crystal & functional & remark & density d [g/cm^3] \\
\hline
amorphous Zr$_{0.47}$Ti$_{0.31}$Hf$_{0.11}$Y$_{0.11}$O$_{1.945}$ & r²SCAN+rVV10 & a learned potential made the glass & 5.41 \\